DFT results

Task: estimate the MACE-MPA-0+D3(BJ) (machine-learned potential) result for ordered Sr0.5Ca0.5Bi2O4 (Cm, monoclinic).
Answer: G_VRH 19.46 GPa, Young's modulus E in the Hill approximation 48.92 GPa, maximum zone-centre phonon frequency ω_max of the modelled cell 652.6 cm^-1, mixing energy relative to SrBi2O4 and CaBi2O4 in the C2/m structure 4.802 meV atom⁻¹ and Hill-averaged Poisson ratio 0.257

Q: What does LDA give for 4H-ZnS (P63mc) (+2% uniaxial strain along [11-20])?
A: The total energy per atom referenced to zero strain is 2.307 meV atom⁻¹ and the uniaxial stress σ (positive in tension) is 1.966 GPa.

Task: estimate the PET-OMAD-S (machine-learned potential) result for LiCu3 (Pm-3m) (remark: without LO-TO splitting).
Answer: maximum zone-center phonon frequency (no LO-TO splitting) 428 cm^-1

Task: estimate the PET-OMat-S (machine-learned potential) result for PRuSe (P21/c, monoclinic).
Answer: lowest ω_opt(Γ) (< 0 if imaginary) 126.8 cm^-1

Q: What does PBE0 give for O9Te4 (R-3, rhombohedral)?
A: The theoretical Eg is 4.3 eV.

Q: What does PBEsol give for ordered WSi0.5Ge0.5 (Pmmm, orthorhombic)?
A: The E_f is 0.3 eV/atom.

Task: estimate the HSE06 result for ordered Si1.5Ge0.5C3 (Cm, monoclinic) (-1.5% (100) biaxial strain).
Answer: average volume per atom 10 Å³/atom

Q: What does PET-OMAD-S (machine-learned potential) give for MoN3Sc (Cmcm, orthorhombic)?
A: The E_f is -1.0 eV/atom.

Task: estimate the PBEsol result for CsCl-type rhodium aluminide (+2% (111) biaxial strain) (remark: without LO-TO splitting).
Answer: maximum zone-center phonon frequency (no LO-TO splitting) 305 cm^-1

Task: estimate the r2SCAN result for Al2AsGaSb2 (P3m1, trigonal) (remark: without LO-TO splitting).
Answer: maximum zone-center phonon frequency (no LO-TO splitting) 361 cm^-1

Q: What does PBEsol give for Al3Mg2O8Sc (Cm, monoclinic) (remark: without LO-TO splitting)?
A: The maximum zone-center phonon frequency (no LO-TO splitting) is 768 cm^-1.

Q: What does PBEsol give for Ca4CdS6Sr (C2/m, monoclinic) (with the lattice vectors of SrCa4CdSe6)?
A: The theoretical Eg is 2.2 eV.